Compound, Space group, System, Method, Result, experiment
SnGeSi4(010) surface, #44, "H-passivated thin film, t = 8.1 Å", PBE, slab thickness between the outermost non-H nuclei 6.187 Å; closest contact distance among atoms other than hydrogen 2.358 Å, -
γ′-AlCu3(100) surface, -, 8.3 Å thick film, r2SCAN, electronic density of states near the Fermi level (within about 0.2 eV) 0.353 states/eV per atom, -
In2CaSi2, #99, "magnesium substitutional on indium, 12.5% Mg doping", r2SCAN, length of lattice vector a 4.341 Å; c lattice constant 7.309 Å; average bond length at the dopant site (10 nearest neighbors) 2.996 Å; volume change per atom -1.135 %, -
CrTiBr6, -, two-dimensional structure, PET-OMat-S (machine-learned potential), E_form -1.2 eV/atom, -
InN, F-43m, "(110) surface, 10.6 Å film", PBE+D3(BJ), electron affinity 4.8 eV, InN (P63mc): electron affinity = 5.8 eV (approximate)
BiSb3Se3Te3, #8, "two-dimensional structure, 2-layer slab", PBE+D3, calculated band gap Eg 0.4 eV, -
Ga3PAsSb, #156, -, PBEsol, cell volume per atom 24 Å3/atom, -
Pb4S2SeTe, #12, -, PBEsol, compression modulus 54 GPa, -
Mo2W2Nb(010) surface, #69, 4.5 Å thick film, PBEsol, electron work function 4.6 eV, -
GeSi2O6, #5, "aluminum substitutional on silicon, substitution level 1/8", SevenNet-0 (machine-learned potential), substitution energy 1.8 eV, -
ordered W0.5Mo0.5N(11-20) surface, #156, 5.9 Å thick film, PBE, IP 4.1 eV, -
AlGaIn2O6, #187, "neutral vacant oxygen site (next to 1 Al), 30 atoms per supercell", HSE06@PBE, calculated largest energy gap near the Fermi level 1.801 eV; calculated E_LUMO − E_HOMO 1.226 eV, -